First-principles data

barium bismuth iodide (Ba2BiI) (R-3m) by r²SCAN+rVV10 => density ρ 5.50 g/cc, decomposition energy (negative if stable) -15 meV/atom, cohesive energy 3.70 eV/atom
Co6Ga2Se7S2 (P31m) by DFT-r2SCAN => density ρ 5.08 g/cc, decomposition energy (negative if stable) 22 meV/atom, cohesive energy 3.85 eV/atom
potassium cobalt sulfide (KCo2S2) (I4/mmm) by DFT-r2SCAN => density ρ 3.98 g/cc, decomposition energy (negative if stable) 17 meV/atom, cohesive energy 3.98 eV/atom, DOS(EF) 0.38 per eV per atom
Pr2O3 (C2/c) by DFT-r2SCAN => density ρ 6.58 g/cc [measured: Pr2O3 (hexagonal, P-3m1): density 7.07 g/cm³ (printed as relative density)]